Calculations on the aqueous cleavage of the Si-Ge bond of SiH(GeH3)F-GeH3 (a cluster model of SiGe) by F⁻ (3 further explicit waters, etchant at 1 mol/L, associative path) with ωB97M-V/C-PCM//B3LYP-D4 (remark: this method missed its lab check; the change with temperature is unreliable; ωB97M-V's barriers for Ge and SiGe are far above those from measured etch rates) yield a log10(k_Eyring/s⁻¹) per bond at 80 °C with 1 mol/L etchant of 5.4.

With r²SCAN+rVV10, we obtain for wurtzite-type Al0.67Sc0.33N with zinc substituted on 4.17% and silicon on 4.17% of the cation sites (stress-free, Al28Sc16Si2Zn2N48 SQS supercell, one configuration, monodomain) a piezoelectric tensor component e33 at fixed internal coordinates of -0.55 C/m², an ionic contribution to the piezoelectric coefficient e33 of 3.04 C/m² and a clamped-ion elastic stiffness C33 of 369 GPa.

Calculations on gaseous Ti(NCO)4 (name: tetrakis(isocyanato)titanium) with ωB97M-V//ωB97X-D3(BJ) (remark: not checked against measurements) yield a vertical ionization energy of 11.02 eV, a first adiabatic ionization energy of 10.59 eV, an electron affinity (vertical) of 2.42 eV and an AEA of 3.15 eV.

Calculations on HfCl4 adsorbed on a full inhibitor layer of 1,3-dimethylimidazol-2-ylidene (bound by IMe → C5H7N2* + ½ H2; 3.4 per nm²) on bare (111) face of copper (1.48 nm² periodic slab, gas held at 10 Pa) with transition-state theory on optB88-vdW//r²SCAN+rVV10 (remark: not checked against measurements; the adsorbed precursor has a lower state, perhaps behind a barrier; with estimated vibrations) yield a log10 of the fractional coverage of physisorbed or chemisorbed intact molecules in equilibrium with the gas at 250 °C, not counting reactions of -5.7.